DFT results

Calculations on the reaction O-H* + HfCpCl3 → O-HfCl3* + CpH (HfCpCl3 = trichloro(cyclopentadienyl)hafnium) at a full inhibitor layer of (dimethylamino)trimethylsilane (bound by SiMe3(NMe2) + H* → SiC3H9* + C2H7N; 2.8 per nm²), less one molecule per cell, on amorphous SiO2 with 4.1 OH per nm² (1.45 nm² cell, gas at 10 Pa) with transition-state theory on optB88-vdW//r2SCAN+rVV10 (remark: not checked against measurements; one patch of a glass that a learned potential made; the slab has a lower form; with estimated vibrations) yield a log10[k(250 °C)/s⁻¹] for the adsorbed precursor state reacting of -1.4.